1. w-aluminum nitride, Ni_Al, charge 0, spin 3/2, about C3v symmetry, nucleus: N with 3 Al at 1.88 Å and 1 Ni at 1.95 Å, 1.95 Å from the atom with the most spin, mean of 4 alike: DD-PBE0 on HSE06 geometries ¹⁴N isotropic hyperfine coupling constant 8.14 MHz, ¹⁴N anisotropic hyperfine constant b (A∥ = a + 2b) 2.59 MHz, ¹⁴N nuclear quadrupole coupling constant 1.20 MHz, Voronoi spin population of the atom 0.214 electrons